Calculated properties

formula  space group  theory  interstitial electron count per f.u.
Sr4SbSe2  Cmcm  r2SCAN+rVV10  0.32